Q: What does transition-state theory on r²SCAN+rVV10 give for isolated Au(ads) on biaxially strained Al(111) (ε = −3%, compressive) (remark: not checked against measurements; the prefactor is assumed, and may be tenfold off)?
A: The rate constant kex(25 °C) per path for exchange with a surface atom is 250 s⁻¹, the rate constant kex(100 °C) per path for exchange with a surface atom is 23000 s⁻¹, the rate constant kex(250 °C) per path for exchange with a surface atom is 3.8e+06 s⁻¹ and the rate constant kex(400 °C) per path for exchange with a surface atom is 6.5e+07 s⁻¹.

Q: What does transition-state theory on r²SCAN+rVV10 give for a single Co adatom on Cu(110) under 3% of biaxial compression (remark: not checked against measurements; the prefactor is assumed, and may be tenfold off)?
A: The rate constant kex(25 °C) per path for exchange with a surface atom is 4.4e+08 s⁻¹, the rate constant kex(100 °C) per path for exchange with a surface atom is 2.9e+09 s⁻¹, the rate constant kex(250 °C) per path for exchange with a surface atom is 2.4e+10 s⁻¹ and the rate constant kex(400 °C) per path for exchange with a surface atom is 7.9e+10 s⁻¹.